Simulation summary

Task: estimate the r2SCAN+rVV10 result for MoH6 in Im-3m (remark: doubtful).
Answer: density of states within about 0.2 eV of the Fermi level 0.235 states/eV per atom

Task: estimate the PBEsol result for rock-salt LaS (at 1 GPa).
Answer: density of states within about 0.2 eV of the Fermi level 0.532 states/eV per atom, mean Fermi velocity 7.414 10⁵ m/s and melting point 2638 K
Experimentally, LaS (NaCl type, Fm-3m) at ambient pressure has a melting point of 2327 °C.

Task: estimate the PBE result for AlMoTaTi in F-43m (remark: doubtful).
Answer: density of states within about 0.2 eV of the Fermi level 0.387 states/eV per atom and mean Fermi velocity 2.139 10⁵ m/s

Task: estimate the r2SCAN+rVV10 result for SnAgAu<sub>2</sub> in Amm2.
Answer: density of states within about 0.2 eV of the Fermi level 0.261 states/eV per atom

Q: What does LAK give for Co<sub>6</sub>WTa in P4/mmm?
A: The density of states within about 0.2 eV of the Fermi level is 0.297 states/eV per atom, the spin polarisation near the Fermi level is -80.82 % and the largest spin moment on one atom is 0.837 μB.

Q: What does TPSS give for WHfEuKO<sub>6</sub> in F-43m (at 6 GPa) (remark: doubtful)?
A: The density of states within about 0.2 eV of the Fermi level is 0.302 states/eV per atom and the spin polarisation near the Fermi level is 31.69 %.

Q: What does LAK give for C54 TiSi2 in Fddd (at 2.5 GPa)?
A: The density of states within about 0.2 eV of the Fermi level is 0.327 states/eV per atom.

Q: What does WC give for NbTa<sub>2</sub>CN<sub>2</sub> in Pm (on the lattice of Ta2VCN2)?
A: The density of states within about 0.2 eV of the Fermi level is 0.221 states/eV per atom.

Q: What does PBE give for rutile IrO<sub>2</sub>?
A: The density of states within about 0.2 eV of the Fermi level is 0.510 states/eV per atom.

Task: estimate the LDA result for Zn<sub>3</sub>Zr in Pm-3m (on the lattice of TiZn3).
Answer: density of states within about 0.2 eV of the Fermi level 0.582 states/eV per atom, mean Fermi velocity 4.489 10⁵ m/s, shear modulus (Hill average) 78.36 GPa, Young's modulus (Hill average) 207.8 GPa, elastic constant C11 255.9 GPa and elastic constant C12 170.2 GPa

Task: estimate the SCAN result for CrWSb<sub>2</sub>Cl<sub>2</sub> in P-6m2.
Answer: density of states within about 0.2 eV of the Fermi level 0.859 states/eV per atom, spin polarisation near the Fermi level 51.17 % and largest spin moment on one atom 3.781 μB

Q: What does LDA give for Sr2ZrRuO6 in I4/m?
A: The density of states within about 0.2 eV of the Fermi level is 0.301 states/eV per atom, the spin polarisation near the Fermi level is -76.03 % and the largest spin moment on one atom is 1.312 μB.

Q: What does PBEsol give for a sheet of TaHfSe<sub>4</sub> (+2% uniaxial strain in its plane, at right angles to a shortest lattice vector, other dimensions held)?
A: The density of states within about 0.2 eV of the Fermi level is 0.384 states/eV per atom.

Q: What does PBE give for YCo<sub>2</sub>Si<sub>2</sub> in I4/mmm?
A: The density of states within about 0.2 eV of the Fermi level is 0.584 states/eV per atom, the Drude plasma energy (mean over directions) is 3.853 eV, the Drude plasma energy (in the basal plane) is 3.359 eV, the Drude plasma energy (along c) is 4.687 eV, the resistivity times mean free path, ρλ (mean over directions) is 14.02 10⁻¹⁶ Ω m² and the resistivity times mean free path, ρλ (in the basal plane) is 16.27 10⁻¹⁶ Ω m².

Task: estimate the r²SCAN result for ZnCuO<sub>2</sub> in P-4m2.
Answer: density of states within about 0.2 eV of the Fermi level 0.381 states/eV per atom, mean Fermi velocity 2.326 10⁵ m/s, spin polarisation near the Fermi level -92.70 % and largest spin moment on one atom 0.619 μB

Task: estimate the SCAN result for CaF2-type Al<sub>2</sub>Pt.
Answer: density of states within about 0.2 eV of the Fermi level 0.370 states/eV per atom and mean Fermi velocity 10.51 10⁵ m/s